Simulation summary

HSE06 hybrid DFT predicts that Hf3AuN in Pm-3m (+2% biaxial strain in the (110) plane, other dimensions held) has a density of states within about 0.2 eV of the Fermi energy of 0.365 states/eV per atom.
HSE06 hybrid DFT gives monoclinic TaBiBa2O6 a distance from tantalum to the closest atom in its first coordination shell of 1.993 Å and a d_max from Ta to its first coordination shell of 1.994 Å.
PET-MAD-S 1.6+D3(BJ) (machine-learned potential) gives AgHgPS4 in I-4 a mean atomic volume of 23.8 Å³/atom.
r2SCAN meta-GGA gives Al3Ga3Sb2PAs3 in Cm (remark: doubtful) a me* of 0.24 m_e.
HSE06 hybrid DFT predicts that Cu2MgSiSSe3 in Cm (Cm atomic arrangement with 50% mixed pairs) has a calculated density of 4.338 g/cm³, a ⟨dNN⟩ of 2.288 Å, a lattice parameter a of 11.03 Å, a unit cell dimension b of 7.937 Å, a cell length c of 7.844 Å and a lattice angle β of the conventional cell of 90.48 degrees.
DFT (PBEsol) predicts that V2MgO5 in Cmcm ([001], [100] shear strain component = +1.12%) has a largest atomic spin magnetic moment of 0.984 μ_B, an energy difference ΔE with respect to the unstrained lattice of 0.388 meV atom⁻¹ and a shear stress of 0.868 GPa.
AM05 predicts that ZnFe2CrN in P4/mmm has a mean atomic volume of 10.3 Å³/atom.
DFT (PBEsol) gives Co2Al in Fd-3m a density of states within about 0.2 eV of the Fermi energy of 1.311 states/eV per atom, a spin polarization near EF of -49.99 % and a largest atomic spin magnetic moment of 1.188 μ_B.
DFT (PBEsol) gives PbBeNa2P2 in P3m1 a single-crystal elastic constant C33 of 50.45 GPa, a single-crystal elastic constant C44 of 5.45 GPa and a Poisson's ratio (Voigt–Reuss–Hill average) of 0.295.
PET-OMat-S (machine-learned potential) predicts that SnMg2K4Si in Amm2 has a lowest zone-centre optic mode frequency (negative when imaginary) of 57.46 cm^-1.
PET-OMAD-S (machine-learned potential) gives Ga8B4AsPSb10 in Cm a Voigt–Reuss–Hill shear modulus of 33.76 GPa, a VRH Young's modulus of 86.18 GPa, a Poisson's ratio (Voigt–Reuss–Hill average) of 0.276, a Vickers hardness (empirical model) of 5.098 GPa, a longitudinal sound velocity vl (polycrystalline) of 4.385 km/s and an isotropic aggregate VS of 2.438 km/s.
r2SCAN meta-GGA predicts that Nb3Mo13 in Amm2 (at 10 GPa) has a density of states within about 0.4 eV of the Fermi energy of 0.514 states/eV per atom.
r2SCAN meta-GGA predicts that Ta2Co in I4/mcm (+1.5% uniaxial strain along [110]) has a computed band gap of 0.00 eV. Experiment gives unstrained Ta2Co (C16, I4/mcm) a band gap of 0 eV (a metal, no gap).
LAK gives HfAlLaO5 in C2/c a directionally averaged hole effective mass (harmonic mean) of 2.703 m_e and a median optical excitation energy of 9.615 eV.
r2SCAN meta-GGA gives NbFeAs in P-62m (remark: not the ground state; doubtful: it relaxed to a cell whose proportions differ from the given one's by over 8%) a mean atomic volume of 14.5 Å³/atom.
DFT (PBEsol) gives NiGd2SrO5 in Immm (with the lattice vectors of BaGd2NiO5) a net spin moment of 1.69 μB/atom.